Simulation summary

trigonal Be3TeSe2 (P31, trigonal) was studied in a fit to the RPA's screening (on r2SCAN's bands), where its inverse range of the screening equals 1.25 Å⁻¹.